* TiSi (space group Pnma), interstitial Ar, most stable site, Ar next to 3 Ti and 1 Si, host Si displaced off the lattice sites: r2SCAN meta-GGA shortest argon-titanium distance 2.28 Å, shortest argon-silicon distance 2.77 Å, off-center displacement of Ar from the vacancy at the nearest ideal Si site 0.86 Å